Calculated properties

Within CCSD(T)//ωB97X-D3(BJ), the gas-phase dissociation SiMe2(NH2)2 → SiMe2(NH2) + NH2 (remark: not checked against measurements) is found to have a 0 K bond dissociation energy of 4.69 eV. Within transition-state theory on ωB97M-V//r²SCAN+rVV10, aniline adsorbed on Si(100)-(2×1):OH,H (one pair per dimer, OH confined to one side of the dimer row) (supercell area of 1.18 nm²) (remark: not checked against measurements) is found to have an Arrhenius parameter Ea of molecular desorption at 250 °C of 0.67 eV, a log10 of the first-order rate constant for molecular desorption in s⁻¹ at 150 °C of 9.8, a log10 of the first-order rate constant for molecular desorption in s⁻¹ at 250 °C of 11.3, a log10 of the first-order rate constant for molecular desorption in s⁻¹ at 350 °C of 12.4 and a log10 of the first-order rate constant for molecular desorption in s⁻¹ at 450 °C of 13.1. Within rev-vdW-DF2, Mo((CH3)3CN)(N(CH3)2)2 adsorbed on Mo(111) is found to have a shortest Mo_ads–Mo_surf distance of 2.65 Å, a d(N_ads–Mo_surf), shortest of 1.97 Å, a longest C-C bond length in the adsorbate of 1.54 Å, a longest intra-adsorbate Mo-N bond length of 2.22 Å and a longest intra-adsorbate C-N bond length of 1.48 Å. Within RPBE, α-NbPd3 (remark: not checked against measurements) is found to have a spin-summed Fermi surface area of 22.5 Å⁻², a Fermi velocity averaged over the Fermi surface of 5.12 ×10⁵ m/s and an electronic density of states at the Fermi energy, N(EF) of 0.516 states/(eV atom). Within r²SCAN+rVV10, the band of the Ru-S stretch of S bonded to C and three Ru (the lower in wavenumber of 2 such; one mode per cell) at the reacting site after the step EtSH → SEt* + H* (EtSH dissociates at a bond to H) on bare Ru(0001) surface (simulation cell of 1.0 nm²) (remark: not checked against measurements; the product may have lower forms) is found to have an IIR per cell (E ⊥ surface) of 0.1 km/mol. Within rev-vdW-DF2 with HSE06 band edges, interstitial P in α-SnO in P4/nmm (with the pure elements as reservoirs) (remark: an unsure finite-size correction; a lower state may be missing; not checked against measurements) is found to have a formation energy for EF in the middle of the band gap of 2.41 eV and a ground-state defect charge for EF − EV = Eg/2 of -1 e. HF on an a-SiO2 slab with surface densities of 2.1 trimethylsiloxy and 2.1 OH per nm² (non-dissociative adsorption, θ = 0.69 nm⁻²) was studied in r²SCAN+rVV10 (remark: distant slab atoms move, so it may depend on the cell's size; one small patch, and a learned potential made the glass; the surface is metastable, as it has a lower form), where its length of the shortest F-H···O H-bond, measured from the adsorbate H atom to the acceptor equals 1.55 Å and its maximum adsorption-induced F–H bond length change equals 0.041 Å. Within HSE06 on r²SCAN+rVV10 geometries, rs-AlN with 33.3 cation% Mg and 16.7 cation% Ta (zero stress, one Al24Mg16Ta8N48 special quasirandom structure (SQS)) (remark: the same calculation in r2SCAN+rVV10 missed its lab check) is found to have an energy relative to the wurtzite phase of 14.0 meV per formula unit. Within binary-encounter-Bethe (BEB) theory on Hartree-Fock orbitals with an ωB97M-V threshold, gaseous Hf(OMe)3 (name: trimethoxohafnium) (remark: not checked against measurements; Hartree-Fock's electronic state may differ from DFT's) is found to have a Maxwellian-averaged ionization rate coefficient at an electron temperature of 2 eV of 1.2e-15 m³/s, a Maxwellian-averaged ionization rate coefficient at an electron temperature of 3 eV of 5.5e-15 m³/s, a Maxwellian-averaged ionization rate coefficient at an electron temperature of 5 eV of 2.6e-14 m³/s and a Maxwellian-averaged ionization rate coefficient at an electron temperature of 10 eV of 1.2e-13 m³/s. interstitial H in amorphous In-Ga oxide (In:Ga = 2:1) (Fermi level at the conduction band minimum, against ½H2) was studied in HISS (remark: a learned potential made the glass; not checked against measurements), where its standard deviation among samples of the formation energy at the energetically most favorable site, charge +1 equals 0.19 eV and its sample-to-sample spread (1σ) in the formation energy at the most stable site for charge -1, taking only the hydride form for charge -1 equals 0.24 eV. Si-doped Σ9 (221)[1-10] symmetric tilt grain boundary of fcc Rh (X_Rh substitutional at the GB, distance to GB plane 3.6 Å, one X atom per 0.87 nm²) was studied in DFT (r2SCAN) (remark: this method missed its lab check), where its impurity segregation energy with respect to the substitutional position in bulk Rh (negative = attractive) equals -0.04 eV. Within DFT (r2SCAN), a defect pair of substitutional oxygen on the nitrogen site and substitutional beryllium on the gallium site in wurtzite gallium nitride (charge 0, C3v symmetry, atom: the defect's Be, with 3 N as neighbours) is found to have an Einstein wavenumber ν̃_E in the stiffest direction with the remaining atoms held fixed of 637 1/cm, an Einstein wavenumber along the intermediate principal axis (all other atoms fixed) of 630 1/cm and an Einstein wavenumber along the softest principal axis (all other atoms fixed) of 415 1/cm. the reaction cyclo[C(CH2CH3)(SiI2)CHCHCHCH]* → cyclo[C(CH2CH3)(SiI)CHCHCHCH]* + I* on Si-terminated NiSi2(111) was studied in harmonic transition-state theory on RPBE//rev-vdW-DF2, where its log10 of the forward rate constant in s⁻¹ at 200 °C equals 7.8, its log10 of the forward rate constant in s⁻¹ at 300 °C equals 8.7, its log10 of the forward rate constant in s⁻¹ at 400 °C equals 9.3 and its log10 of the reverse rate constant in s⁻¹ at 300 °C, per site at unit coverages equals 2.3. An In atom (bonded to 6 O; to 5 O without the defect; 3.05 Å from the defect) at an O vacancy holding one H (charge -1; as H on metal; the missing O was bonded to 3 In and 1 Zn; nearest metals In at 1.7 Å, Zn at 2.0 Å, Zn at 2.2 Å, Zn at 2.7 Å and Zn at 3.0 Å) in amorphous InZnO_x (In/Zn = 1/3) was studied in DFT (r2SCAN) (remark: such values missed their lab check, which had only other elements; a learned potential made the glass; it may ionize in a larger cell; metals trap two of the electrons, and in HSE06 such forms are almost never as stable as charge +1), where its ¹¹⁵In NMR quadrupolar coupling parameter C_Q equals 271 MHz and its quadrupolar asymmetry parameter ηQ equals 0.55. The perfect dislocation of pure screw character in aluminum antimonide (AlSb) in F-43m (1/2⟨110⟩ dislocation, line along ⟨110⟩, most stable core structure found, dipole array with a core–core distance of 21 Å) was studied in DFT (r2SCAN) (remark: the same calculation in HSE06 missed its lab check), where its E_HOMO − E_VBM(bulk), with bulk Eg = 1.52 eV equals 0.17 eV and its lowest unoccupied state above the bulk valence band maximum, for a bulk band gap of 1.52 eV equals 1.19 eV. Within DFT (r2SCAN), an In atom (neighbours O at 2.07, 2.09, 2.16 and 2.51 Å; nearest metal Ga at 2.96 Å; 2.2 Å from the defect) at an O vacancy holding one H (charge 0; as H on metal; the missing O was bonded to 2 In, 1 Ga and 1 Zn; nearest metals Zn at 2.1 Å, In at 2.2 Å, In at 2.2 Å, Ga at 2.2 Å and Zn at 3.4 Å) in amorphous phase of In-Ga-Zn-O with 2:1:3 cation stoichiometry (remark: not checked against measurements; a learned potential made the glass; this method's Ga and In couplings were 30 to 70% too small in two measured radicals; the isotropic part lacks core polarization; this form is never the stable one in HSE06) is found to have an isotropic ¹¹⁵In HFCC of 1325 MHz, a ¹¹⁵In hyperfine coupling tensor principal component (smallest in magnitude) of 1252 MHz, an intermediate-magnitude principal value of the ¹¹⁵In hyperfine tensor of 1258 MHz and a ¹¹⁵In A-tensor principal value (largest by absolute value) of 1465 MHz. the aqueous conversion of [Si(C6H6O7)(OH)3]⁻ (trigonal bipyramidal, singlet, ligand bound by 1 alcohol O and 1 carboxyl O, protonated at carboxyl O ×2) to [Si(C6H5O7)(OH)2]⁻ (square pyramidal, singlet, ligand bound by 1 alcohol O and 2 carboxyl O, protonated at carboxyl O) (balanced by liquid water; ligand, in any protonation state: citrate) was studied in r²SCAN-D4/SMD//B3LYP-D4 with no outer waters (remark: not checked against measurements), where its standard free energy change ΔG° at 25 °C equals 10.3 kJ/mol. wurtzite GaN doped with 4.17% B on the cation sites ((0001) layer biaxially strained by +1%, one Ga46B2N48 quasirandom cell, no configurational averaging) was studied in r²SCAN+rVV10 (remark: not checked against measurements), where its ε11^S (static, ⊥ c) equals 10.01 and its static dielectric constant along c at fixed strain equals 10.74. (diethylamino)trimethylsilane adsorbed on a-HfO2 with an OH site density of 6.7 sites/nm² (supercell area of 1.19 nm²) was studied in r²SCAN+rVV10 (remark: one patch of a glass that a learned potential made), where its Δμz of the cell on adsorption, with z along the outward normal and positive meaning positive end outward equals 0.28 e Å, its ZPE correction to E_ads equals 0.07 eV and its harmonic adsorption entropy at 250 °C and 1 bar equals -212 J/(mol K). Within ωB97X-D3(BJ), gaseous Sc(SiMe3)Cl2⁻ (doublet, anion of: dichloro(trimethylsilyl)scandium) is found to have a zero-point energy of 3.065 eV. The reaction N-H* + HfCl4 → N-HfCl3* + HCl on TiN(111) with NH adsorbed at full coverage in the would-be N positions of the next layer (supercell area of 0.93 nm²) was studied in RPBE//r²SCAN+rVV10 (remark: r2SCAN+rVV10 missed its lab check on barriers), where its transition-state energy relative to the adsorbed state equals 0.42 eV and its energy of the transition state with respect to the separated reactants equals 0.79 eV. Si–O bond cleavage by H2O in the hafnium silicate cluster Si(OH)3-OHf(OH)3 in aqueous solution (alt. to lowest path found, associative mechanism, pure H₂O, 3 additional explicit H₂O) was studied in LC-ωPBE-D3(BJ)/SMD//B3LYP-D4 (remark: this method missed its lab check; the metal has fewer neighbors than in many solids, so may react far more easily than its film; the metal may hold too few waters; forms with a further bridge, which can be much lower, were left out), where its overall free-energy barrier ΔG‡ (25 °C, largest climb from the reactants or any earlier minimum) equals 88.4 kJ/mol. Within r²SCAN+rVV10, one chromium atom on free-standing monolayer 1H-WSe2 with oxygen in place of one selenium of the upper face (adsorbed from below) is found to have a QB(Cr) of 0.47 e, a Hirshfeld magnetic moment of Cr of 5.00 Bohr magnetons, a total magnetic moment of 6 Bohr magnetons and a minimum Cr–Se separation of 2.63 Å. Within hybrid DFT (HSE06), an N dangling bond with three Ga back bonds close to the interface of Al2O3 on (0001) GaN (1.1 Å into the GaN from interface 2, the N face, (000-1), of GaN against Al2O3, total charge 0, reaction: N• + H2 → N-H + H) (remark: one path at one site in one model; the released atom ends up bonded, not free; a doubtful saddle; no saddle lies above both ends; not checked against measurements) is found to have a ΔETS vs. DB⁰ + H2(g) of 0.68 eV. A free-standing [010] nanowire (d = 0.45 nm) of Ru2Si in Pnma (wire stoichiometry Ru3Si2, 5 atoms in the 1D unit cell, temperature 300 K, axial current flow) was studied in PBEsol on rescaled r²SCAN geometries (remark: not checked against measurements), where its ballistic conductance at E − EF = -0.2 eV equals 1.59 G₀, its ballistic conductance at E − EF = -0.1 eV equals 1.72 G₀, its ballistic conductance at E − EF = +0.1 eV equals 2.56 G₀ and its ballistic conductance at E − EF = +0.2 eV equals 2.32 G₀. HCl adsorbed on hydroxylated α-Al2O3(0001) with 15.3 × 10¹⁴ bridging OH per cm² (non-dissociative adsorption, θ = 0.73 nm⁻²) was studied in RPBE-D3//r²SCAN+rVV10 (remark: not checked against measurements; at best metastable, as a reacted form is lower in r2SCAN+rVV10), where its binding energy to the surface (negative if bound) equals -0.46 eV. Within RPBE, MgRu2Sc3 in P4/mmm (remark: not checked against measurements) is found to have a spin-summed Fermi surface area of 24.7 Å⁻², a Fermi velocity averaged over the Fermi surface of 5.15 ×10⁵ m/s and an electronic density of states at the Fermi energy, N(EF) of 0.645 states/(eV atom). Within CCSD(T)//ωB97X-D3(BJ), the gas-phase abstraction GeCl4 + CH3 → GeCl3 + CH3Cl is found to have a ΔrH(298 K) of 42.5 kJ/mol. A Zn atom (bonded to 4 O; 3.86 Å from the defect) at interstitial H (charge +1; as a hydroxyl; nearest metals Zn at 2.2 Å, Ga at 2.5 Å, Ga at 2.8 Å, Zn at 2.8 Å and In at 3.0 Å) in amorphous In-Ga-Zn oxide (In:Ga:Zn = 3:1:2) was studied in HSE06 on r²SCAN geometries (remark: such values missed their lab check; a learned potential made the glass), where its ⁶⁷Zn C_Q equals -19.6 MHz. Within B2GP-PLYP-D3(BJ)//ωB97X-D3(BJ), gaseous MnH(CO)4⁺ (quartet, cation of: tetracarbonylhydridomanganese) (remark: a ground state's spin is unsure) is found to have a relative electronic energy of the sextet (quartet = 0) of 0.27 eV and a ΔE_elec (doublet − quartet) of 0.12 eV. Within r²SCAN on HSE06 geometries, a defect pair of an interstitial oxygen atom and an interstitial oxygen atom in 4H-silicon carbide (4H polytype, charge +1, spin 1/2, about Cs symmetry, nucleus: Si with 4 C at 1.81 to 1.89 Å, 1.81 Å from the atom with the most spin, mean of 2 alike) (remark: this charge is never the stable one; the isotropic part lacks core polarization) is found to have an isotropic hyperfine interaction with the ²⁹Si nucleus of 27.5 MHz and an anisotropic part b of the silicon-29 hyperfine interaction (where A∥ = a + 2b) of 1.27 MHz. a substrate-free Hf0.5Zr0.5O2 film with a thickness of 8 cation layers, cut parallel to the (011) plane of the polar Pca21 crystal (polar axis c, Hf and Zr in alternate planes, with 1 × (O replaced by N on the positive face and H⁺ added on the negative face) per 37 Å² cell) was studied in r²SCAN+rVV10 (remark: not checked against measurements), where its surface energy σ (mean of both faces, relative to the crystal and free NH3 and H2O at 0 K) equals 2.12 J m-2, its formation energy relative to bulk monoclinic P21/c and gas-phase NH3 and H2O at 0 K equals 659.7 meV per cation and its energy of the parent bulk crystal relative to the bulk monoclinic (P21/c) phase equals 38.7 meV per cation.